[r2SCAN] CrTi2MoN4 (P3m1), W substituting for Cr, 1 in 4: density of states within about 0.4 eV of the Fermi level = 0.549 states/eV per atom
[r2SCAN+rVV10] 1T-platinum diselenide, Na-on-Pt substitution, 1 in 18: substitution energy = 0.92 eV
[LDA] LiTlPb2O6 (R3), Sc substituting for Pb (site 2 of 2), 1 in 8 (remark: doubtful: it includes the strain energy of another functional's geometry): substitution energy = -4.79 eV
[HSE06] CoC6N6H8O2 (C2/m, monoclinic), neutral H vacancy defect (site 2 of 3), 46-atom cell: calculated gap between filled and empty levels = 2.225 eV, net spin moment of the cell = 7 μB, largest spin moment on one atom = 3.042 μB